Calculated properties

We ran r²SCAN-L on the Pt_Pd defect (9-fold site) in Pd3Te2 [Cmcm, No. 63] (8.33% Pt substitution) and found that its electronic density of states near the Fermi level (within about 0.4 eV) is 0.560 states/eV per atom.

When a sheet of MgV2Cl6 [C2/m] (1 layer) is calculated with HSE06+D3(BJ) (remark: not the ground state), the magnetic moment per atom is 0.67 μ_B/atom.

When the (100) surface of LaRhSiN [P4/nmm] (4.0 Å film) is calculated with PBEsol+DMFT, the maximum dynamically screened moment of a d shell in the paramagnetic state is 0.028 μ_B, the maximum instantaneous local moment of a d shell is 1.111 μ_B and the quasi-particle mass in units of the bare band mass is 1.031.

When Fe substituting for Mo (site 3 of 3) in WMo3S6Te2 [P3m1] (8.33% Fe) is calculated with DFT (LDA), the total magnetic moment per cell is 2.027 μ_B and the maximum local spin moment is 1.789 μ_B.

We ran DFT-PBEsol on the S_i^{0} defect in Sn4Ge2S3Te3 [Pm, No. 6] (24 atoms per supercell) and found that its theoretical electronic gap between occupied and empty levels is 0.073 eV.

When the (100) surface of Pb2Pt [I4/mcm, No. 140] (13.9 Å thick film) is calculated with DFT-PBEsol, the theoretical VBM–CBM gap is 0.00 eV.

When Fe5VC2 [P21, No. 4] is calculated with DFT-PBEsol, the theoretical VBM–CBM gap is 0.00 eV.

When the N_i^{0} defect in Hf2GeSb [R3m, No. 160] (28-atom supercell, referenced to the pure elements) is calculated with DFT-PBEsol, the E_form is -0.42 eV.

When GaAlTiLi [Pmm2, No. 25] is calculated with DFT-r2SCAN, the mean atomic volume is 15.1 A^3/atom.

We ran r²SCAN+SOC on the (110) surface of ZnBa2 [I4/mmm, No. 139] (5.7 Å thick film) and found that its electronic density of states near the Fermi level (within about 0.2 eV) is 1.179 states/eV per atom.

When the (110) surface of Ir2MnHf3 [P4/mmm, No. 123] (4.6 Å thick film) is calculated with HSE03 (remark: doubtful: it includes the strain energy of another functional's geometry), the surface formation energy is 1.48 J/m².

We ran DFT (LDA) on the (100) surface of RhPt8Pd2 [C2/m] (6.8 Å film) (remark: doubtful: it includes the strain energy of another functional's geometry) and found that its surface formation energy is 2.36 J/m².